First-principles data

ωB97X-D3(BJ) gives gaseous Cu(nacnac)(C2H4)⁺ (doublet, cation of: (N,N'-dimethyl-2,4-pentanediiminato)(ethylene)copper) a charge on the Cu atom from Hirshfeld population analysis (HPA) of 0.45 e, a Hirshfeld charge on the N,N'-dimethyl-2,4-pentanediiminato ligand of 0.50 e, a Hirshfeld group charge of the ethene (C2H4) moiety of 0.05 e, a Hirshfeld spin density on Cu of 0.04, a Hirshfeld spin population on the N,N'-dimethyl-2,4-pentanediiminato ligand of 0.96 and a Hirshfeld spin density on the ethylene (C2H4) ligand of 0.00.